Task: estimate the r2SCAN result for SnZr4C2Se [P-6m2, No. 187] (biaxially strained by -1.5% in the (0001) plane).
Answer: out-of-plane strain normal to (0001) 1.036 %

Task: estimate the HSE06 result for GaLaH4F2 [I4/mmm, No. 139].
Answer: calculated direct band gap 3.795 eV and hole effective mass mh* harmonically averaged over directions 0.489 m_e

Q: What does PBEsol give for ordered Si0.5Sn0.5 [P6_3mc, No. 186]?
A: The volume is 26.9 A^3/atom.

Q: What does r2SCAN+D3(BJ) give for Nb2Te9 [C2/c, No. 15] (constrained to the V2Te9 lattice)?
A: The average nearest-neighbour interatomic distance is 2.767 Å and the mean bond length between the Nb site and its 9 nearest neighbours is 2.881 Å.

Q: What does r2SCAN give for AgCs5As2 [R-3m, No. 166]?
A: The C13 is 5.76 GPa, the C33 is 36.71 GPa, the C44 is 3.14 GPa, the isotropic Poisson ratio (VRH) is 0.340, the longitudinal acoustic velocity (polycrystalline average) is 2.257 km s⁻¹ and the isotropic aggregate VS is 1.110 km s⁻¹.

Q: What does LDA give for antiperovskite CuCo3N?
A: The DOS within ~0.2 eV of EF is 1.550 states/eV per atom, the degree of spin polarisation around EF is -46.45 % and the maximum site-projected spin moment is 0.732 Bohr magnetons.

Task: estimate the PBEsol result for tetragonal AuCsBr3 perovskite (biaxially strained by -0.8% in the (001) plane) (remark: doubtful: the gap is so narrow that the bands may be inverted).
Answer: effective mass of electrons 0.10 m_e

Q: What does rVV10 give for C10H6Te2 [P-1, No. 2] (biaxially strained by -1.2% in the (001) plane)?
A: The effective mass of electrons is 1.51 m_e.

Task: estimate the HSE06 result for AlNa2H5 [P4/mmm, No. 123].
Answer: calculated direct band gap 3.252 eV, hole effective mass mh* harmonically averaged over directions 0.899 m_e and median energy of optical transitions 8.301 eV

Task: estimate the r2SCAN result for Ru3Nb2Ta3 [Cmmm, No. 65].
Answer: DOS within ~0.2 eV of EF 0.630 states/eV per atom

Task: estimate the MACE-MPA-0+D3(BJ) (machine-learned potential) result for Mg5SSeTe3 [R3m, No. 160] ([1-100] axis strained uniaxially by -2.4%).
Answer: volume 29.2 A^3/atom

Task: estimate the PBEsol result for PtSrO3 [P6_3/mmc, No. 194].
Answer: volume 13.8 A^3/atom